| Crystal | Space group | System | Functional | Calculated band gap [eV] | lab value |
|---|---|---|---|---|---|
| GeSi₂ | C2/m | - | GW (G0W0 from HSE06) | 1.13 | - |
| ordered Cs₁.₅KLi₀.₅Sb | R-3m | - | PBE0 | 2.19 | - |
| ordered Cd₀.₆Hg₀.₄S₀.₈Se₀.₂ | R3m | - | r2SCAN | 0.46 | - |
| CdCu₂SnTe₃Se | Cm | - | HSE06 | 0.68 | - |
| La₂OS₂ | Ibam | - | r2SCAN+D3(BJ)-ATM | 1.40 | - |
| ordered Mg₀.₂₅Hg₀.₇₅Se₀.₂₅Te₀.₇₅ | R3m | on the lattice of CdHg3SeTe3 | B3PW91 | 0.94 | - |
| TaNb₂Co₂Mo | Cmmm | on the lattice of TaNb2W2Mo | HSE06 | 0.00 | - |
| W4S5Se3 | P3m1 | - | MS2 | 0.69 | - |
| Ti₂MoAu | P4/mmm | - | AM05 | 0.00 | - |
| CaAg₂GaS₄ | I-42m | - | HISS | 0.00 | - |
| HfSiO4 | I41/amd | - | mTASK | 7.19 | HfSiO4 (amorphous): band gap 6.0 eV |
| TiPdTe₄ | P-3m1 | - | HSE06 | 0.00 | - |